Calculated properties

| Crystal | Space group | Case | Theory | Result |
|---|---|---|---|---|
| Cu2CeLiP2 | - | film with its surfaces parallel to the (11-20) planes, about 8 Å thick, with La for the outermost Ce | PBEsol | net magnetization 0.07 μ_B/atom |
| V2TiSe6 | #12 | isolated sheet, 1 layer | rVV10 | net magnetization 0.24 μ_B/atom |
| ZrP2O6F2 | P-3m1 | - | r²SCAN+D3(BJ) | cell volume per atom 13.4 Å³ per atom |
| Mo3Ti | #65 | (010) surface plane, 11.2 Å film | r2SCAN | mean nearest-neighbour distance 2.683 Å; slab thickness d between the centres of the outermost atoms 9.109 Å; min. internuclear distance 2.648 Å |